DFT results

formula	case	functional	remark	relative energy with respect to the ferroelectric Pca2_1 film [meV per formula unit]
HfO2 with the tetragonal P42/nmc structure	epitaxial constraint: polar phase (011), biaxial strain -3%, orientation chosen by lowest energy for this phase	HSE06 on r2SCAN+rVV10 geometries	the same calculation in r2SCAN+rVV10 missed its lab check; the tetragonal cell is distorted, and is tetragonal only on average	-83.4
antipolar o-HfO2 (Pbca) with 3.12% Ba cation substitution compensated by 1.56% vacancies on the O sublattice	-1% biaxial strain relative to the polar phase's (001) plane, lowest-energy orientation for this phase, one Hf31BaO63 SQS cell	DFT-LDA	not checked against measurements	-22.6